Computed values

Task: estimate the PBEsol result for trigonal HfGe2SiO8 (P3, No. 143) (+2.4% biaxial strain in the (0001) plane).
Answer: volume 19.3 A^3/atom

Q: What does PBEsol give for Sr2NbSnO6 (I4/m)?
A: The volume is 13.7 A^3/atom.

Task: estimate the HSE06@PBE result for hexagonal CdZn2O3 (P6_3mc, No. 186) (+2.4% uniaxial strain along [0001], other dimensions held).
Answer: calculated E_g^dir 1.580 eV

Task: estimate the PBEsol result for cubic CoNi2Si (Fm-3m, No. 225).
Answer: DOS within ~0.2 eV of E_F 1.245 states/eV per atom, ⟨v_F⟩ 2.169 10⁵ m/s, spin polarisation near the Fermi level -52.94 % and largest atomic spin magnetic moment 1.048 μB

Q: What does PBE give for elpasolite (K2NaAlF6) (+1.5% biaxial strain in the (111) plane)?
A: The electron band mass is 0.54 m_e.

Task: estimate the RPBE result for rhombohedral MgBi2TiO6 (R3, No. 146).
Answer: electron band mass 0.92 m_e

Task: estimate the SCAN result for tetragonal Na2SrSiS4 (P-42c, No. 112) (remark: doubtful: it includes the strain energy of another functional's geometry).
Answer: relative energy E_rel (reference: I-42m ordering) 117.3 meV per atom

Task: estimate the SevenNet-0 (machine-learned potential) result for mohite (Cu2SnS3) (-1.2% biaxial strain in the (001) plane).
Answer: strain energy 1.705 meV per atom and average of the two in-plane principal stresses (tension taken as positive) -1.117 GPa

Task: estimate the PBEsol result for orthorhombic NaBiS2 (Cccm, No. 66) (remark: doubtful).
Answer: m_h* (harmonic average over directions) 0.230 m_e

Q: What does r²SCAN+rVV10 give for trigonal YGaInN3 (P3m1, No. 156)?
A: The volume is 12.1 A^3/atom.

Task: estimate the PBE result for zincblende GaP.
Answer: m_h* (harmonic average over directions) 0.198 m_e
In the lab, it shows a hole mass of 0.67 m_e (300 K).

Task: estimate the PBEsol result for In2Ga2PAs2Sb (Pmm2) (+1.6% uniaxial strain along [001]).
Answer: a-axis lattice constant 4.165 angstrom, b 8.347 angstrom, unit-cell parameter c 6.034 angstrom, density 5.317 g/cm^3, average nearest-neighbor distance 2.507 angstrom and minimum first-shell distance around As 2.492 angstrom